Calculated properties

With r2SCAN molecular dynamics, we obtain for one impact of a neutral 25 eV Ar atom on F-dosed clean W(110), 14.2 F atoms/nm² (θi = 0°, aimed at a spot 0.1 Å from the highest-lying W atom, trajectory line 1.27 Å from F lying 1.6 Å above the top and 1.48 Å from F lying 1.6 Å above the top, T = 0 K, evaluated at the force maximum on the projectile) (remark: one trajectory, not a mean) a force experienced by the projectile of 24.9 eV/Å, a distance between the projectile and the nearest W atom of 1.83 Å, a projectile depth d below the host's uppermost atom (d < 0 above it) of -1.76 Å and a projectile's kinetic energy of 0.47 eV.
With r2SCAN molecular dynamics, we obtain for one impact of a neutral 25 eV Cl atom on Br/Si(100)-(2×1) (two Br per dimer, one on each atom) (incidence normal to the surface, impact site 0.1 Å from the uppermost Si atom, passing 0.77 Å from Br sitting 2.1 Å above the top and 0.10 Å from Si sitting at the top, target at 0 K, taken at the strongest force on the projectile) (remark: one trajectory, not a mean) a force experienced by the projectile of 56.0 eV/Å, a distance between the projectile and the nearest Br atom of 1.50 Å, a projectile depth d below the host's uppermost atom (d < 0 above it) of -3.20 Å and a projectile's kinetic energy of 8.28 eV.
Calculations on one impact of a neutral 25 eV Ar atom on Cl/Ge(100)-(2×1) (two Cl per dimer, one on each atom) (incidence normal to the surface, impact site 0.1 Å from the uppermost Ge atom, passing 0.70 Å from Cl sitting 2.0 Å above the top and 0.10 Å from Ge sitting at the top, target at 0 K, taken at the strongest force on the projectile) with r2SCAN molecular dynamics (remark: one trajectory, not a mean) yield a force experienced by the projectile of 29.4 eV/Å, a distance between the projectile and the nearest Cl atom of 1.66 Å, a projectile depth d below the host's uppermost atom (d < 0 above it) of -3.22 Å and a projectile's kinetic energy of 8.60 eV.
Calculations on one impact of a neutral 25 eV O atom on reconstructed bare β-Si₃N₄(0001) (incident along the normal, aimed at a point 0.1 Å from the highest Si atom, on a line that passes 0.10 Å from Si 0.6 Å below the top and 1.66 Å from N at the top, slab at 0 K, at the moment of the greatest force on the projectile) with r2SCAN molecular dynamics (remark: one trajectory, not a mean) yield a force experienced by the projectile of 102.0 eV/Å, a distance between the projectile and the nearest Si atom of 1.07 Å, a projectile depth d below the host's uppermost atom (d < 0 above it) of -0.42 Å and a projectile's kinetic energy of 3.41 eV.
With r2SCAN molecular dynamics, we obtain for one impact of a neutral 25 eV Ar atom on SiO₂ in the α-cristobalite phase with 4.9 F atoms per nm² on its (101) facet (normal incidence, aimed 0.1 Å from the highest Si atom, on a line passing 0.72 Å from an F 1.3 Å above the top and 0.10 Å from an Si 0.1 Å below the top, slab at 0 K, at the moment of greatest force on the projectile) (remark: one trajectory, not a mean) a force experienced by the projectile of 25.8 eV/Å, a distance between the projectile and the nearest F atom of 1.62 Å, a projectile depth d below the host's uppermost atom (d < 0 above it) of -2.48 Å and a projectile's kinetic energy of 13.16 eV.
With r2SCAN molecular dynamics, we obtain for one impact of a neutral 25 eV Ar atom on Mo(110) with 0.5 ML O in threefold hollows, (2×1) (incident along the normal, on a line that passes 0.97 Å from Mo 0.1 Å below the top and 1.70 Å from Mo at the top, slab at 0 K, at the moment of the greatest force on the projectile) (remark: one trajectory, not a mean) a force experienced by the projectile of 41.8 eV/Å, a distance between the projectile and the nearest Mo atom of 1.64 Å, a projectile depth d below the host's uppermost atom (d < 0 above it) of -1.05 Å and a projectile's kinetic energy of 7.10 eV.